Calculated properties

* α-cristobalite SiO2(101) with 4.9 single silanols per nm², band of the Si-O stretch of OH bonded to Si (mixed with the bend of OH bonded to Si; motion of the slab's own bonds; the lower in wavenumber of 2 such; 2 modes per cell) at the reacting site after the step O-H* + MoOCl4 → O-MoOCl3* + HCl, 1.6 nm² cell: r²SCAN+rVV10 (remark: not checked against measurements; the product may have lower forms; less sure, as it couples to atoms that were held) IR intensity per cell with the field normal to the surface 16 km/mol
* amorphous HfO2 with 6.7 OH per nm², then modified (OH replaced by Cl: 3.3 per nm²), recoil ejection of HfCl from the surface, kick along the outward normal to the group HfCl as a whole with ligands that it shared with its neighbours, which has 5 Hf-O, 1 Hf-Cl and 1 Cl-Hf bonds to the surface and whose Hf lies 3.39 Å below the highest atom, 1.19 nm² cell at 0 K, one trajectory after a recoil of 14.33 eV, the departing fragment being the kicked atoms with any ligands that hung on them, less any that have broken away: r²SCAN molecular dynamics (remark: may be off, as the trajectory didn't conserve energy well; a learned potential made the glass) Δz of the departing fragment at 14.8 fs 0.52 Å, Δz of the departing fragment at 31.3 fs 1.01 Å, Δz of the departing fragment at 52.3 fs 1.52 Å, Δz of the departing fragment at 77.8 fs 2.01 Å, Δz of the departing fragment at 107.8 fs 2.51 Å, Δz of the departing fragment at 140.8 fs 3.01 Å